Simulation summary

anatase TiO$_{2}$ (110) (bulk I41/amd, free-standing slab, 13 cation layers), uncovered surfaces; r2SCAN on r2SCAN+rVV10 geometries (remark: not checked against measurements; these methods wrongly put other TiO2 phases below rutile); energy relative to the bulk rutile (P42/mnm) phase 283.9 meV per cation; energy of the crystal that it was cut from relative to the bulk rutile (P42/mnm) phase -42.5 meV per cation